HSE06 run on P on Si's site near the interface of SiO2 on Si0.75Ge0.25(001) strained to Si, 1.1 Å into the amorphous SiO2 from interface 1, at a site bonded to 4 O (remark: one site in one model; one charge is only metastable; this method missed its lab check) finished: trap energy E_T − E_V for the +1/0 transition, with respect to the Si0.75Ge0.25 valence band = 1.74 eV, E_CBM(Si0.75Ge0.25) − ε(+1/0) = -0.83 eV, (+1/0) charge transition level above the a-SiO2 VBM = 5.56 eV, trap depth below the conduction band of amorphous SiO2, +1/0 transition = 1.92 eV, trap energy E_T − E_V for the +1/-1 transition, with respect to the Si0.75Ge0.25 valence band = 0.92 eV, E_CBM(Si0.75Ge0.25) − ε(+1/-1) = -0.01 eV